Calculated properties

gas-phase reaction Sc(MeCp)3 → Sc(cyclo[C(CH2)CHCHCHCH])(MeCp) + cyclo[C(CH3)CHCH2CHCH] | optB88-vdW//PBE0-D3(BJ) (remark: the same calculation in ωB97M-V missed its lab check on main-group barriers; the saddle lies below the separated products; a bond opens before this saddle, over an unknown barrier) | ΔH‡ at 298 K for one step 144.0 kJ/mol
first transition state in the aqueous oxidation of the Si-Ge bond of SiH2F-GeH3 (a cluster model of SiGe) by peracetic acid, 3 further explicit waters, etchant at 1 mol/L, multistep oxidation; at this point: Si-O forms and H transfer | ωB97M-V/SMD//B3LYP-D4 | Si–Ge(leaving group) Wiberg bond index 0.93 | central Si atomic charge (IAO) 0.94 e | net atomic charge of the leaving Ge from IAO population analysis 0.17 e | WBI of the forming Si–O bond 0.30
gas-phase dissociative electron attachment e⁻ + CuCp2 → CuCp⁻ + Cp | r2SCAN-D4//ωB97X-D3(BJ) (remark: not checked against measurements; a structure keeps a stray imaginary mode) | thermochemical threshold Eth(0 K) 1.39 eV
scission of the Si-N bond of Si(NH₂)₃-NHSi(NH₂)₃ (a Si3N4 model cluster) by OH⁻ in aqueous solution, plus 3 explicit H2O, etchant conc. 1 M, proceeding associatively | LC-ωPBE-D3(BJ)/SMD//B3LYP-D4 (remark: this method missed its lab check; the change with temperature is unreliable; ωB97M-V's Si-N barriers are far below those from measured etch rates) | decadic logarithm of the Eyring–Polanyi rate per bond in s⁻¹ at 80 °C with etchant at 1 mol dm⁻³ -0.5
gaseous BO⁺, singlet, cation of: boron monoxide | B2GP-PLYP-D3(BJ)//ωB97X-D3(BJ) | E(triplet) − E(singlet) 0.47 eV
fluorite-type AuGa₂ | DFT-PBEsol (remark: not checked against measurements) | ballistic conductance per unit area across the (001) plane 0.709 ×10¹⁵ S/m² | ballistic conductance per unit area across the (110) plane 0.728 ×10¹⁵ S/m² | ballistic conductance per unit area across the (111) plane 0.754 ×10¹⁵ S/m² | mean ballistic G/A, averaged over all planes 0.732 ×10¹⁵ S/m²
surface reaction C₂H₄(ads) → CH₂CH(ads) + H(ads) on C49-TiSi₂(021) with Si termination (lattice parameters a < c < b) | harmonic transition-state theory on RPBE//rev-vdW-DF2 | log10 of the rate constant of the forward reaction in s⁻¹ at 200 °C 3.2 | log10 of the rate constant of the forward reaction in s⁻¹ at 300 °C 4.9 | log10 of the rate constant of the forward reaction in s⁻¹ at 400 °C 6.1 | log10 of the reverse rate constant in s⁻¹ at 300 °C, per site at unit coverages 4.7 | log10 of the reactive sticking coefficient at 300 °C -7.8
reaction TaCp(CO)4* → TaCp(CO)3* + CO* on Si-terminated TaSi2(10-12) | harmonic transition-state theory on r2SCAN+rVV10//rev-vdW-DF2 (remark: the same calculation in rev-vdW-DF2 missed its lab check on barriers; no saddle, and the path may rise further) | log10 of the reactive sticking coefficient at 300 °C 0.0
cyclo[C(CHCH₂)CHCHCHCH]* + O* → cyclo[C(CHCH)CHCHCHCH]* + OH* on Ru(101̄1) | harmonic transition-state theory on RPBE//rev-vdW-DF2 | common logarithm of the rate constant of the forward reaction in s⁻¹ per site, at 200 °C and unit coverages -1.1 | common logarithm of the rate constant of the forward reaction in s⁻¹ per site, at 300 °C and unit coverages 1.4 | common logarithm of the rate constant of the forward reaction in s⁻¹ per site, at 400 °C and unit coverages 3.1 | log10 of the reverse rate constant in s⁻¹ at 300 °C, per site at unit coverages 4.3
reaction WF6(g) + 7/2 SiH4(g) → WSi2(s) + 3/2 SiF4(g) + 7 H2(g) | r2SCAN+rVV10//rev-vdW-DF2 (remark: this method missed its lab check, putting depositions too far uphill) | electronic energy of reaction -6.73 eV | reaction Gibbs energy at 200 °C with all gaseous species at partial pressures of 1 bar -8.79 eV | reaction Gibbs energy at 300 °C with all gaseous species at partial pressures of 1 bar -9.18 eV | reaction Gibbs energy at 400 °C with all gaseous species at partial pressures of 1 bar -9.59 eV
NH₃ adsorbate layer on the Si termination of TiSi(210) (axis convention b < c < a), surface cell area 0.97 nm² | r2SCAN+rVV10//rev-vdW-DF2 (remark: not checked against measurements) | adsorption energy per adsorbate averaged over the adlayer, 7.2 per square nanometre, negative if bound -0.65 eV | adsorption energy per adsorbate averaged over the adlayer, 8.2 per square nanometre, negative if bound -0.56 eV
MgO in Fm-3m, N on O's site, in the growth that favours it most, with chemical potentials relative to the elements of -1.03 eV for N and -5.1 eV for O | r2SCAN with HSE06 band edges (remark: not checked against measurements) | formation energy at the VBM for charge state +2 0.38 eV | formation energy at the VBM for charge state +1 0.75 eV | formation energy at the VBM for charge state 0 1.99 eV | formation energy at the VBM for charge state -1 4.62 eV | defect formation energy at mid-gap 1.35 eV
a free-standing (011) film of 8 cation layers cut from non-polar orthorhombic (Pbcn) ZrO2, indexed on a 5.0 × 5.6 × 5.2 Å cell, bare | LDA on r2SCAN+rVV10 geometries (remark: not checked against measurements; the Pbcn crystal isn't quite a minimum; the film left that phase as it relaxed, and what it became depends on the search) | slab energy in excess of the bulk crystal divided by the total area of both surfaces 1.502 J/m² | energy measured from that of the bulk P21/c monoclinic structure 648.5 meV per cation | absolute vacuum-level difference between the two surfaces 0.01 eV
single Cu adatom at a B-type step on Cu(111) with Si in every other edge site | transition-state theory on r2SCAN+rVV10 (remark: this method missed its lab check on barriers; the added element's arrangement is assumed) | per-path rate constant for adatom hopping on the terrace at 25 °C 2.8e+10 s⁻¹ | per-path rate constant for adatom hopping on the terrace at 100 °C 6.8e+10 s⁻¹
OH-covered a-SiO₂ with 4.1 OH sites per nm², reaction O-H* + SiH3(NiPr2) → O-SiH2(NiPr2)* + H2 (first ligand exchange), 1.45 nm² supercell | transition-state theory on HSE06-D3(BJ)//r2SCAN+rVV10 with a ωB97M-V cluster correction (remark: r2SCAN+rVV10 missed its lab check on barriers; one patch of a glass that a learned potential made) | base-10 logarithm of the forward reaction rate constant (s⁻¹) from the adsorbed complex at 100 °C -6.7 | base-10 logarithm of the forward reaction rate constant (s⁻¹) from the adsorbed complex at 200 °C -2.6 | base-10 logarithm of the forward reaction rate constant (s⁻¹) from the adsorbed complex at 300 °C 0.2 | base-10 logarithm of the forward reaction rate constant (s⁻¹) from the adsorbed complex at 400 °C 2.1
β-Si₃N₄(0001) with 6.0 NH₂/nm² and 6.0 NH/nm², band of the Mo-N stretch of N bonded to Mo and Si (mixed with the twist of NH2 bonded to two Si; one mode per cell) at the reacting site before the step N-MoCl4* + NH3 → N-MoCl3(NH2)* + HCl (earlier: MoCl5 binds at N-H and loses Cl as HCl; one surface proton had also moved), cell area 1.5 nm² | DFT-PBEsol | average length of the bonds undergoing the stretching vibration 1.731 Å
amorphous Si₂N₂O slab bearing NH₂ (1.7 nm⁻²), OH (3.4 nm⁻²) and NH (3.4 nm⁻²), reaction N-H* + SiCl4 → N-SiCl3* + HCl, 1.18 nm² supercell | r2SCAN+rVV10 (remark: its edge-sharing tetrahedra may be unusually reactive; one patch of a glass that a learned potential made; the slab has a lower form) | Si–N bond length of the newly formed bond in the product 1.68 Å
non-crystalline In-Ga oxide of metal composition In:Ga = 1:2, metal with a share of the trapped electrons at interstitial H (charge -1; with two electrons trapped on metals) | LAK on r2SCAN geometries (remark: such values missed their lab check, which had only other elements; a learned potential made the glass; some sites may ionize in a larger cell; most sites include a lasting rearrangement of the glass; most sites are probably less stable than at charge +1) | absolute value of C_Q(¹¹⁵In), averaged over the 3 sites with 5-fold oxygen coordination 195 MHz
SiH₃(NiPr₂) adsorbate on a hydroxylated α-Al₂O₃(0001) surface with a bridging OH coverage of 15.3 per nm², associative (non-dissociative) adsorption at 0.73 nm⁻² | r2SCAN+rVV10 | shortest adsorbate-surface H···H contact (non-bonded) 1.97 Å
c-silicon, substitutional Zr dopant, 1 x 10^20 uncharged defects per cm³, zirconium relaxed away from the ideal site | PBEsol (partly with r2SCAN force constants) + T-matrix and Boltzmann transport (remark: the same calculation in r2SCAN missed its lab check; from a small supercell, whose images affect the defect strongly) | lattice thermal conductivity κL at 200 K 74.0 W/m·K | lattice thermal conductivity κL at 400 K 41.3 W/m·K | lattice thermal conductivity κL at 600 K 29.7 W/m·K
adsorbed cyclo-C(C)CHCHCHCHCH on the (110) surface of molybdenum | rev-vdW-DF2 | q_Bader(ads) -1.76 e | work function shift on adsorption at 1 adsorbate per 1.12 nm² -0.46 eV | highest harmonic wavenumber of the adsorbate 3077 cm-1
rhenium in P6₃/mmc, substitutional Ru dopant | DFT-r2SCAN (remark: not checked against measurements) | dissolution energy of Ru, referenced to bulk Ru -0.23 eV
MFM capacitor at 0 V (ferroelectric: tetragonal P4mm BaTiO₃ (001), both electrodes: Pt (001)), 17 cation planes thick, ending in TiO2, fcc Pt strained to fit the film, abrupt single-domain model | PBEsol with a finer k-mesh on r2SCAN+rVV10 geometries (remark: the same calculation in HSE06 missed its lab check; carriers spilled into the film in r2SCAN+rVV10, so barriers and fields reflect a pinned band edge, not the interface) | φBn at the interface where P points from the electrode into the film 0.24 eV | electron Schottky barrier height with polarization pointing toward the interface -0.21 eV | Schottky barrier for holes ΦBp (P away from the contact) 1.57 eV | p-type Schottky barrier with polarisation pointing towards the interface 2.02 eV
Mo vacancy on Mo/Si-terminated A15 Mo3Si(211), ideal bulk truncation, energetically most favorable termination | PBEsol + transition-state theory with r2SCAN vibrations (remark: the same calculation in r2SCAN missed its lab check on pure metals' adatoms; this ideal face wouldn't be stable in equilibrium) | base-10 logarithm of the defect diffusion coefficient (cm²/s) across [011̄] at 300 °C -19.0 | decimal logarithm of the thickness-weighted surface mass diffusivity δD in cm³/s at 100 °C, across [011̄], in the stoichiometric crystal -44.1 | decimal logarithm of the thickness-weighted surface mass diffusivity δD in cm³/s at 300 °C, across [011̄], in the stoichiometric crystal -31.8 | decimal logarithm of the thickness-weighted surface mass diffusivity δD in cm³/s at 400 °C, across [011̄], in the stoichiometric crystal -28.4